Calculated properties

compound & case & functional & remark & result \\
\hline
(2×2)-O_hcp/Ru(0001) at θ_O = 0.25 & B atom (bonded to 4 H and B, and to Ru of the surface) of intact adsorbed B2H6, θ = 0.99 nm⁻² & r2SCAN ΔSCF on r2SCAN+rVV10 geometries & its lab check passed, but had no case like this; at best metastable, as a reacted form is lower & B 1s core-electron binding energy (CEBE) from E_F on a scale anchored to one measured line 189.78 eV \\
CN* adlayer on Mo–Si-terminated tetragonal MoSi2(110) & surface cell area 1.25 nm² & r2SCAN+rVV10//rev-vdW-DF2 & not checked against measurements & adlayer energy of formation normalized per adsorbate, 0.8 adsorbates per nm², reference gases CH4, NH3 and H2 2.46 eV; adlayer energy of formation normalized per adsorbate, 2.4 adsorbates per nm², reference gases CH4, NH3 and H2 2.75 eV; adlayer energy of formation normalized per adsorbate, 5.6 adsorbates per nm², reference gases CH4, NH3 and H2 2.89 eV; adlayer energy of formation normalized per adsorbate, 6.4 adsorbates per nm², reference gases CH4, NH3 and H2 2.90 eV \\